First-principles data

Within WC, LaCuZn2 (R3m) is found to have a density of states within about 0.2 eV of the Fermi level of 0.748 states/eV per atom and a mean Fermi velocity of 3.966 10⁵ m/s.
tetragonal NiTa7 (P4/mmm) was studied in r2SCAN+rVV10, where its density of states within about 0.2 eV of the Fermi level equals 0.664 states/eV per atom.
trigonal Ti4CSb2N (P-3m1) was studied in PBEsol, where its density of states within about 0.2 eV of the Fermi level equals 0.587 states/eV per atom.
Within r2SCAN, cubic Rh3Ga (Pm-3m) is found to have a density of states within about 0.2 eV of the Fermi level of 0.999 states/eV per atom, a mean Fermi velocity of 3.052 10⁵ m/s, a Drude plasma energy (mean over directions) of 5.143 eV and a resistivity times mean free path, ρλ (mean over directions) of 8.184 10⁻¹⁶ Ω m².
Within r2SCAN, hexagonal Mg6RuIn2 (P-62m) is found to have a density of states within about 0.2 eV of the Fermi level of 0.492 states/eV per atom.
Within HSE06, trigonal MgLaPt2Al2 (P-3m1) is found to have a density of states within about 0.2 eV of the Fermi level of 0.441 states/eV per atom.
Within TASK, orthorhombic MnPd2PtO6 (Cmmm) (-0.75% equibiaxial strain in (001)) is found to have a density of states within about 0.2 eV of the Fermi level of 0.271 states/eV per atom, a spin polarisation near the Fermi level of 16.51 % and a largest spin moment on one atom of 4.454 μB.
Within r2SCAN+SOC, tetragonal Pd8Te (I4/mmm) (ε_[001] = +1%, uniaxial) is found to have a density of states within about 0.2 eV of the Fermi level of 0.965 states/eV per atom.
Within v2-sregTM, TiIrGe (P-6m2) (-1.5% uniaxial strain along [0001]) is found to have a density of states within about 0.2 eV of the Fermi level of 0.635 states/eV per atom and a mean Fermi velocity of 4.458 10⁵ m/s.
Ga2AlPSb2 (P3m1) (+2% biaxial strain in the (10-10) plane, other dimensions held) was studied in vdW-DF3-opt2, where its density of states within about 0.2 eV of the Fermi level equals 0.051 states/eV per atom.
hexagonal ScHf3Zr2 (P-62m) was studied in r2SCAN-L, where its density of states within about 0.2 eV of the Fermi level equals 0.689 states/eV per atom.
Within LDA, tetragonal CaZn2In (P4/mmm) is found to have a density of states within about 0.2 eV of the Fermi level of 0.511 states/eV per atom.
tetragonal WRuNi2 (P4/mmm) was studied in LAK, where its density of states within about 0.2 eV of the Fermi level equals 0.691 states/eV per atom and its energy relative to the I-4m2 structure equals 32.52 meV/atom.
Within SCAN+rVV10, monoclinic TaVC (Cm) is found to have a density of states within about 0.2 eV of the Fermi level of 0.418 states/eV per atom.
Ni2GaAl (Fm-3m) was studied in SOGGA, where its density of states within about 0.2 eV of the Fermi level equals 0.422 states/eV per atom and its mean Fermi velocity equals 7.154 10⁵ m/s.
Within WC, orthorhombic MoPt2 (Immm) is found to have a density of states within about 0.2 eV of the Fermi level of 0.637 states/eV per atom and a mean Fermi velocity of 5.138 10⁵ m/s.
Within r2SCAN, tetragonal LaIr2B2C (I4/mmm) is found to have a density of states within about 0.2 eV of the Fermi level of 0.378 states/eV per atom, a Drude plasma energy (mean over directions) of 4.792 eV, a Drude plasma energy (in the basal plane) of 5.257 eV, a Drude plasma energy (along c) of 3.690 eV, a resistivity times mean free path, ρλ (mean over directions) of 12.69 10⁻¹⁶ Ω m² and a resistivity times mean free path, ρλ (in the basal plane) of 11.14 10⁻¹⁶ Ω m².
Within HSE06, tetragonal Pt2Al3 (I4/mmm) is found to have a density of states within about 0.2 eV of the Fermi level of 0.192 states/eV per atom.
Within r2SCAN, tetragonal HfAsP (P4/nmm) is found to have a density of states within about 0.2 eV of the Fermi level of 0.327 states/eV per atom.
orthorhombic ZrPb (Cmcm) was studied in LDA, where its density of states within about 0.2 eV of the Fermi level equals 0.563 states/eV per atom.
orthorhombic Sc2NiAs (Amm2) (-3% equibiaxial strain in (001)) was studied in WC, where its density of states within about 0.2 eV of the Fermi level equals 0.656 states/eV per atom and its mean Fermi velocity equals 2.684 10⁵ m/s.
Within LDA, tetragonal TaRhPt2 (P4/mmm) is found to have a density of states within about 0.2 eV of the Fermi level of 0.277 states/eV per atom and a mean Fermi velocity of 3.552 10⁵ m/s.
tetragonal Ti2CuPd5 (I4/mmm) was studied in r2SCAN (remark: doubtful: two programs disagree under PBEsol), where its density of states within about 0.2 eV of the Fermi level equals 0.686 states/eV per atom.
tetragonal BaCo2Sb2 (I4/mmm) was studied in r2SCAN, where its density of states within about 0.2 eV of the Fermi level equals 0.559 states/eV per atom, its spin polarisation near the Fermi level equals -1.49 %, its shear modulus (Hill average) equals 32.35 GPa, its Young's modulus (Hill average) equals 80.92 GPa, its elastic constant C11 equals 139.2 GPa and its elastic constant C12 equals 24.57 GPa.
Within LDA, tetragonal LaCo2SnSi (I4mm) (in the LaCo2SiGe lattice) is found to have a density of states within about 0.2 eV of the Fermi level of 0.710 states/eV per atom.
Within vdW-DF3-opt2, cubic Cu2Al (Fm-3m) (in the Au2Al lattice) is found to have a density of states within about 0.2 eV of the Fermi level of 0.454 states/eV per atom and a mean Fermi velocity of 9.909 10⁵ m/s.
CaCoPtO6 (P312) was studied in r2SCAN+rVV10, where its density of states within about 0.2 eV of the Fermi level equals 0.406 states/eV per atom, its spin polarisation near the Fermi level equals -93.83 % and its largest spin moment on one atom equals 0.932 μB.
Within SCAN+rVV10, rhombohedral LaPtNiSn (R3m) is found to have a density of states within about 0.2 eV of the Fermi level of 0.516 states/eV per atom and a mean Fermi velocity of 5.413 10⁵ m/s.
Within HLE17, fluorite-type CoSi2 (Fm-3m) (+6.75% shear strain between [110] and [001]) is found to have a density of states within about 0.2 eV of the Fermi level of 0.344 states/eV per atom and a mean Fermi velocity of 7.437 10⁵ m/s.
Within WC, tetragonal Zr2Nb (I4/mmm) is found to have a density of states within about 0.2 eV of the Fermi level of 1.651 states/eV per atom and a mean Fermi velocity of 3.491 10⁵ m/s.
Within optPBE-vdW, rhombohedral TaNTe (R-3m) is found to have a density of states within about 0.2 eV of the Fermi level of 0.314 states/eV per atom.
Within r2SCAN+SOC, rhombohedral Nb3C2 (R-3c) (in the Zr3C2 lattice) is found to have a density of states within about 0.2 eV of the Fermi level of 0.622 states/eV per atom.